Calculations on Cu2O, doped with 10^18 cm⁻³ Li, grown at 1010 °C with anion share 1 and 10^−1 bar of hydrogen, annealed at 400 °C with r2SCAN (remark: hydrogen from H2 or its compound with the anion, whichever gives it the lower chemical potential) yield an acceptor level above the valence band maximum of 0.145 eV and a log10(compensating charge concentration [cm^-3]) of 16.87.
Calculations on cubic GaN, doped with 10^16 cm⁻³ Mg, grown at 1000 °C with anion share 1 with HSE (33% exact exchange) yield an acceptor level above the valence band maximum of 0.351 eV.